{"compound": "amorphous SiO2 slab terminated with OH at an areal density of 4.1 nm⁻²", "system": "etch step (*O)3SiF + H2O(g) + H2O(g) → (*O)2SiF(OH) + *OH + H2O(g) (H2O breaking the Si-O back bond, with a second H2O as the proton's relay), at the Si that starts bonded to F at 1.58, O at 1.60, O at 1.61 and O at 1.63 Å, whose 1.61 Å bond breaks, 1.45 nm² cell", "method": "r²SCAN+rVV10", "remark": "this method missed its lab check on barriers; a higher saddle may lie on the way; one patch of a glass that a learned potential made; one site of one small amorphous model; other bonds change too; the reference surface relaxed to a lower form; the surface is metastable, as it has a lower form", "activation energy from the adsorbed state [eV]": 0.85, "transition-state energy relative to the separated reactants [eV]": -0.42, "E_a,rev (from adsorbed products) [eV]": 1.48}
{"compound": "Si(100) 2×1 with both atoms of every dimer bearing one H", "system": "etch step (*Ge)2(*SiH)SiH + H2O2(g) → (*Ge)2SiH(OH) + *SiH(OH) (H2O2 breaking the Si-Si dimer bond; Ge in place of two of the site's Si neighbours), 1.18 nm² cell", "method": "RPBE//r²SCAN+rVV10", "remark": "r2SCAN+rVV10 missed its lab check on barriers; a higher saddle may lie on the way; a lower path may exist; its electronic state is in doubt; other bonds change too; the etchant has already bound at the start; the saddle may be that of another motion", "forward barrier measured from an intermediate [eV]": 1.74, "transition-state energy relative to the separated reactants [eV]": 1.01}
{"compound": "amorphous Si3N4 with 4.3×10¹⁴ cm⁻² NH2 and 4.3×10¹⁴ cm⁻² NH", "system": "reaction RuO4 → RuO4* (in which the surface's Si-N bond parts) at a full inhibitor layer of butylamine (bound by BuNH2 → C4H11N*; 1.7 per nm²), less one molecule per cell,, 1.16 nm² cell", "method": "r²SCAN+rVV10", "remark": "not checked against measurements; a lower path may exist; from a constrained structure, not a true saddle; its edge-sharing tetrahedra may be unusually reactive; one patch of a glass that a learned potential made; the adsorbed precursor is ionized, so this holds only at about one per cell; the slab has a lower form", "activation barrier from the adsorbed state [eV]": 2.49}
{"compound": "a-HfO2 slab with 6.7 surface OH per nm²", "system": "reaction O-H* + MoCl5 → O-MoCl4* + HCl at a full inhibitor layer of ethanol (bound by EtOH + OH* → C2H5O* + H2O; 5.9 per nm²), less one molecule per cell,, 1.19 nm² cell", "method": "rev-vdW-DF2//r²SCAN+rVV10", "remark": "not checked against measurements; from a constrained structure, not a true saddle; its electronic state is in doubt; one patch of a glass that a learned potential made", "activation barrier from the adsorbed state [eV]": 0.50}
{"compound": "a-Ta2O5 slab with 4.7 surface OH per nm²", "system": "reaction O-H* + Hf(MeCp)2Me2 → O-Hf(MeCp)2Me* + CH4 (Hf(MeCp)2Me2 = dimethylbis(methylcyclopentadienyl)hafnium), 1.27 nm² cell", "method": "r²SCAN+rVV10", "remark": "this method missed its lab check on barriers; one patch of a glass that a learned potential made; the saddle covers only part of the step; the slab has a lower form", "activation barrier from the adsorbed state [eV]": 0.40, "transition-state energy relative to the separated reactants [eV]": -1.05}
{"compound": "fluorinated (111) surface of cubic bixbyite In2O3, 3.4 F atoms/nm²", "system": "ligand transfer F* + Si(CH3)3(NMe2) → NMe2* + SiF(CH3)3, which hands NMe2 to a top In atom (originally bonded to 3 O and 3 F), 1.78 nm² cell", "method": "HSE06-D3(BJ)//r²SCAN+rVV10", "remark": "r2SCAN+rVV10 missed its lab check on barriers; a higher saddle may lie on the way; the barrier may be largely the molecule's release from another site", "activation energy from the adsorbed state [eV]": 1.76, "transition-state energy relative to the separated reactants [eV]": 0.75, "reverse activation barrier relative to the adsorbed products [eV]": 0.63}
{"compound": "uncovered TiN(100) surface", "system": "reaction Hf(NMe2)4 → Hf(NMe2)3* + NMe2* (dissociative adsorption), 1.16 nm² cell", "method": "r²SCAN+rVV10", "remark": "this method missed its lab check on barriers; crowded by its periodic images; its electronic state is in doubt", "activation energy from the adsorbed state [eV]": 1.22, "transition-state energy relative to the separated reactants [eV]": -1.81, "activation energy for the back reaction [eV]": 0.68, "maximum uphill energy along the reaction pathway, from any state to any later one [eV]": 1.22}
{"compound": "hydroxylated m-ZrO2(-111) with 4.5 bridging OH/nm²", "system": "reaction butanal → C4H7O* + H* (as an enolate), 1.33 nm² cell", "method": "rev-vdW-DF2//r²SCAN+rVV10", "remark": "r2SCAN+rVV10 missed its lab check on barriers; includes a rearrangement of the surface", "activation barrier from the adsorbed state [eV]": 0.55}
{"compound": "clean GaSb(110)", "system": "reaction N (adatom) + Sb (top layer) → N (top layer) + Sb (adatom) (an adatom's exchange into the top layer), 1.58 nm² cell", "method": "rev-vdW-DF2//r²SCAN+rVV10", "remark": "not checked against measurements; other bonds change too", "forward reaction barrier, E_a,fwd [eV]": 0.39, "activation energy for the back reaction [eV]": 0.28}
{"compound": "otherwise H-covered Ge(110)", "system": "reaction H2S(g) → SH* + H* (dissociative adsorption) at two bonded surface atoms (bare Ge and bare Ge), 1.36 nm² cell", "method": "HSE06-D3(BJ)//r²SCAN+rVV10 with a ωB97M-V cluster correction", "remark": "r2SCAN+rVV10 missed its lab check on barriers", "activation energy from the adsorbed state [eV]": 0.72, "transition-state energy relative to the separated reactants [eV]": -0.05, "activation energy for the back reaction [eV]": 1.88}
{"compound": "bare Mo(110)", "system": "reaction Ru(C6H6)(chd) → Ru(C6H6)* + chd* (Ru(C6H6)(chd) = (benzene)(1,3-cyclohexadiene)ruthenium), 1.12 nm² cell", "method": "rev-vdW-DF2//r²SCAN+rVV10", "remark": "r2SCAN+rVV10 missed its lab check on barriers; crowded by its periodic images; from a constrained structure, not a true saddle; the adsorbed molecule has a nearly broken bond", "activation barrier from the adsorbed state [eV]": 1.01}
{"compound": "H-terminated 4H-SiC(0001) (one H per surface Si atom)", "system": "reaction Si-H* + HfCl4 → Si-HfCl3* + HCl, 0.98 nm² cell", "method": "HSE06-D3(BJ)//r²SCAN+rVV10", "remark": "r2SCAN+rVV10 missed its lab check on barriers; on the hexagonally stacked one of this polytype's two terraces", "activation barrier from the adsorbed state [eV]": 2.60, "transition-state energy relative to the separated reactants [eV]": 2.08}